Simulation summary

Calculations on H at the Σ5 (310)[001] symmetric tilt grain boundary in bcc Mo (one solute atom per 0.78 nm²) with RPBE (remark: the same calculation in r2SCAN missed its lab check) yield a segregation energy at the most stable site, relative to an interstitial site in bulk Mo (negative = favorable segregation) of -0.74 eV.